DFT results

Within r²SCAN-L, Pt<sub>3</sub>Ir (Pmmm, no. 47) is found to have a calculated band gap of 0.00 eV.

CdK<sub>2</sub>Cl<sub>2</sub>Br<sub>2</sub> (I4/mmm, no. 139) was studied in WC, where its bulk elastic modulus equals 20 GPa.

Ag<sub>2</sub>Ni<sub>2</sub>CaSrSi<sub>4</sub> (C222, no. 21) was studied in mBEEF, where its ΔH<sub>f</sub> equals -0.31 eV per atom.

Within GAM, Zn<sub>4</sub>MgSSe<sub>4</sub> (R3m, no. 160) is found to have an effective mass of electrons of 0.13 m_e.